Computed values

According to DFT-HSE06, BaNpVO6 (space group P312) has a computed minimum direct energy gap of 2.59 eV. At the DFT-r2SCAN level, the 193Ir Mössbauer spectrum of Ca2IrSn8 (space group P4/mmm) shows a δ$_{IS}$ (Ir, rel. to Ir metal) of -0.89 mm/s. At the DFT-r2SCAN level, Ca2MgO3 (space group Immm) shows a C$_{11}$ of 250 GPa, a C$_{12}$ of 66.2 GPa, a C$_{13}$ of 64.3 GPa, a C$_{22}$ of 235 GPa, a C$_{23}$ of 69.3 GPa and a C$_{33}$ of 258 GPa. At the DFT-r2SCAN level, Hf$_{2}$PdSi$_{2}$ (space group No. 12) shows a C$_{11}$ of 265 GPa, a C$_{12}$ of 148 GPa, a C$_{13}$ of 98.0 GPa, a C$_{22}$ of 236 GPa, a C$_{23}$ of 131 GPa and a C$_{33}$ of 290 GPa. According to DFT-r2SCAN, HfNiP (space group P63/mmc) has a DOS at E$_{F}$ with SOC of 0.50 per eV per atom and a cohesive energy with SOC of 5.81 eV/atom. According to DFT-r2SCAN, Bi$_{3}$OsO$_{8}$ (space group No. 2) has a size of the spin moment per osmium atom with spin-orbit interaction included of 0.32 μ_B. According to DFT-r2SCAN, Sc$_{2}$AgIn (space group No. 225) has a g(E$_{F}$) of 0.61 per eV per atom. At the DFT-r2SCAN level, ScAuZn11 (space group C2/m) shows an optical reflectivity R at 450 nm of 64 %, an optical reflectivity R at 550 nm of 58 %, an optical reflectivity R at 633 nm of 62 % and an optical reflectivity R at 650 nm of 63 %.